BaAlInO4 in P6_3 by HSE06 hybrid DFT (remark: doubtful: it includes the strain energy of another functional's geometry) → ΔH_mix relative to BaAl2O4 (P6322) and BaIn2O4 (P6322) -1.985 meV atom⁻¹